Compound, Case, Method, Remark, Result
"initially bare diamond(100), with symmetric dimers (2×1), after adsorbing 7.9 HF per nm²", "reaction HF(g) → HF(surface, split or whole), simulation cell with a 1.01 nm² cross-section parallel to the surface", r2SCAN+rVV10, this method missed its lab check on metals; r2SCAN+rVV10's magnetism here may be an artefact, "mean energy of reaction for building up this coverage from zero -3.29 eV; incremental reaction energy, averaged from 4.0 per nm² up to this coverage -3.28 eV"
"TiO2-terminated tetragonal SrTiO3(001), initially clean, with 5.0 HCl nm⁻² adsorbed", "reaction HCl(g) → HCl(surface, split or whole), simulation cell with a 1.21 nm² cross-section parallel to the surface", HSE06//r2SCAN+rVV10, "not checked against measurements; a rebuilt layer, which a real surface needn't reach", "mean energy of reaction for building up this coverage from zero -1.50 eV; incremental reaction energy, averaged from 2.5 per nm² up to this coverage -1.40 eV"